Task: estimate the WC result for ordered Sc₀.₅Ga₀.₂₅Al₀.₂₅N (space group Cm, no. 8).
Answer: orientationally averaged effective hole mass (harmonic average) 0.417 m₀

Q: What does mBJ give for ordered AlP₀.₇₅As₀.₂₅ (space group P-4m2, no. 115) (biaxial ε∥ = +2.25%, (001) plane)?
A: The orientationally averaged effective hole mass (harmonic average) is 0.393 m₀.

Task: estimate the SCAN result for BaPbZr2O6 (space group Amm2) (at 3 GPa).
Answer: orientationally averaged effective hole mass (harmonic average) 1.632 m₀

Task: estimate the PBEsol result for GaScO3 (space group Cm) (remark: doubtful).
Answer: orientationally averaged effective hole mass (harmonic average) 2.048 m₀

Q: What does PBE give for Sc₅Ga₂N₇ (space group R-3m, no. 166)?
A: The orientationally averaged effective hole mass (harmonic average) is 0.496 m₀.

Q: What does PBEsol give for Y₂WO₆ (space group Aea2, no. 41) (with the lattice vectors of Bi₂WO₆) (remark: doubtful)?
A: The orientationally averaged effective hole mass (harmonic average) is 1.791 m₀.

Task: estimate the GLLB-SC result for ordered In₀.₈Al₀.₂P (space group Imm2, no. 44).
Answer: orientationally averaged effective hole mass (harmonic average) 0.232 m₀

Task: estimate the LDA result for orthorhombic MgGeN₂ (biaxial ε∥ = -3%, (001) plane).
Answer: orientationally averaged effective hole mass (harmonic average) 0.668 m₀, strain energy per atom 24.77 meV atom⁻¹ and avg. in-plane stress (+ = tension) -11.83 GPa

Q: What does revPBE give for α-quartz SiO₂ (space group P3₁21, no. 152) ((0001) in-plane biaxial strain of +2.4%, no out-of-plane cell relaxation) (remark: doubtful)?
A: The orientationally averaged effective hole mass (harmonic average) is 3.597 m₀.

Task: estimate the r²SCAN result for 3C-SiC (+1.5% uniaxial strain parallel to [110]).
Answer: orientationally averaged effective hole mass (harmonic average) 0.458 m₀
In experiments on unstrained SiC (3C, F-43m), the hole mass is 0.45 m_e.

Task: estimate the r²SCAN result for ordered AlAs₀.₈₇₅Sb₀.₁₂₅ (space group Pm, no. 6) (-1.2% uniaxial strain parallel to [010]).
Answer: orientationally averaged effective hole mass (harmonic average) 0.329 m₀, strain energy per atom 1.266 meV atom⁻¹ and longitudinal stress in uniaxial tension (+) or compression (−) -1.420 GPa

Q: What does LDA give for ZnSiN₂ (space group R-3m, no. 166) (under +3.6% shear between [0001] and [11-20])?
A: The orientationally averaged effective hole mass (harmonic average) is 0.647 m₀, the strain energy per atom is 3.117 meV atom⁻¹ and the shearing stress is 3.251 GPa.

Q: What does GLLB-SC give for MgZnSiO₄ (space group C2/m, no. 12) (-2% uniaxial strain parallel to [010]) (remark: doubtful)?
A: The orientationally averaged effective hole mass (harmonic average) is 1.738 m₀.

Q: What does PBEsol give for ordered In₀.₂Ga₀.₄Al₀.₄As (space group I-4m2, no. 119)?
A: The orientationally averaged effective hole mass (harmonic average) is 0.113 m₀.

Task: estimate the r²SCAN result for demicheleite-(Cl) (BiSCl).
Answer: orientationally averaged effective hole mass (harmonic average) 0.774 m₀

Q: What does r²SCAN+D3(BJ) give for ordered MoS₀.₅SeTe₀.₅ (space group Cm, no. 8) (+1.2% uniaxial strain parallel to [001])?
A: The orientationally averaged effective hole mass (harmonic average) is 1.005 m₀, the strain energy per atom is 1.472 meV atom⁻¹ and the longitudinal stress in uniaxial tension (+) or compression (−) is 1.971 GPa.

Q: What does PBEsol give for ordered Ba₀.₅Sr₀.₅Hf₀.₅Zr₀.₅O₃ (space group P4/nmm, no. 129) (under +3% shear between [001] and [110]) (remark: doubtful)?
A: The orientationally averaged effective hole mass (harmonic average) is 1.237 m₀.

Q: What does PBE give for ZnSiO₃ (space group R32, no. 155) (remark: doubtful)?
A: The orientationally averaged effective hole mass (harmonic average) is 1.308 m₀.

Task: estimate the optB88-vdW result for Al₃B₅N₈ (space group C2, no. 5) (remark: doubtful).
Answer: orientationally averaged effective hole mass (harmonic average) 1.426 m₀

Task: estimate the PBE result for ordered Hf₀.₇₅Ti₀.₂₅S₂ (space group P-4m2, no. 115).
Answer: orientationally averaged effective hole mass (harmonic average) 0.304 m₀

Task: estimate the LAK result for cubic perovskite PbHfO₃ (remark: doubtful).
Answer: orientationally averaged effective hole mass (harmonic average) 1.596 m₀

Q: What does r²SCAN+rVV10 give for Ba2ZrPbO6 (space group Fm-3m) (+1.5% biaxial strain in the (111) plane)?
A: The orientationally averaged effective hole mass (harmonic average) is 1.321 m₀.

Task: estimate the LDA result for Sc3In2N5 (space group Immm).
Answer: orientationally averaged effective hole mass (harmonic average) 0.518 m₀

Q: What does PBE give for ordered CuGa₀.₅Al₀.₅Se₂ (space group I-4, no. 82) (-1.5% uniaxial strain parallel to [001])?
A: The orientationally averaged effective hole mass (harmonic average) is 0.187 m₀.

Q: What does LDA give for PbAl₂HfO₆ (space group R32, no. 155)?
A: The orientationally averaged effective hole mass (harmonic average) is 1.153 m₀.

Q: What does PBEsol give for ordered Cd₀.₅Zn₀.₅Ga₂O₄ (space group F-43m, no. 216) (remark: doubtful)?
A: The orientationally averaged effective hole mass (harmonic average) is 1.932 m₀.

Q: What does r²SCAN give for SrSc₂ZrO₆ (space group R32, no. 155)?
A: The orientationally averaged effective hole mass (harmonic average) is 0.890 m₀.

Task: estimate the PBE result for ordered Ga₀.₅Al₀.₅N (space group P3m1, no. 156) (biaxial ε∥ = -2%, (0001) plane).
Answer: orientationally averaged effective hole mass (harmonic average) 0.575 m₀, strain energy per atom 11.90 meV atom⁻¹ and avg. in-plane stress (+ = tension) -9.102 GPa

Task: estimate the PBE result for Li2Si2O5 (space group I41/a) (remark: doubtful).
Answer: orientationally averaged effective hole mass (harmonic average) 1.808 m₀

Q: What does PBEsol give for ordered YGa₁.₅Al₀.₅N₃ (space group P3m1, no. 156)?
A: The orientationally averaged effective hole mass (harmonic average) is 0.649 m₀.

Q: What does PBE give for In₂AlN₃ (space group I-4m2, no. 119)?
A: The orientationally averaged effective hole mass (harmonic average) is 0.165 m₀.

Task: estimate the PBEsol result for ordered SrHf₀.₅Zr₀.₅O₃ (space group Fm-3m, no. 225) (remark: doubtful).
Answer: orientationally averaged effective hole mass (harmonic average) 1.221 m₀